Calculations on the reaction O-H* + SiMe(NMe2)3 → O-SiMe(NMe2)2* + HNMe2 (SiMe(NMe2)3 = tris(dimethylamino)(methyl)silane) on amorphous SiO2 with 4.1 OH per nm² (1.45 nm² cell) with ωB97M-V//r2SCAN+rVV10 (remark: r2SCAN+rVV10 missed its lab check on barriers; one patch of a glass that a learned potential made; the slab has a lower form) yield an activation barrier (from the adsorbed state) of 0.65 eV, a transition-state energy (relative to the separated reactants) of -0.56 eV and a largest barrier from a minimum on the path itself of 0.83 eV.
Calculations on the etch step (*O)2(*SiCl)SiCl + HCl(g) → (*O)(*SiCl)SiCl2 + *OH (HCl breaking the Si-O back bond; O inserted in two of its back bonds) on Cl-terminated Si(100)-(2×1) (one Cl per dimer atom) (1.18 nm² cell) with rev-vdW-DF2//r2SCAN+rVV10 (remark: r2SCAN+rVV10 missed its lab check on barriers) yield an activation barrier (from the adsorbed state) of 1.33 eV, a transition-state energy (relative to the separated reactants) of 1.18 eV, a reverse barrier of 1.02 eV and an overall barrier (largest rise from any state to a later one) of 1.33 eV.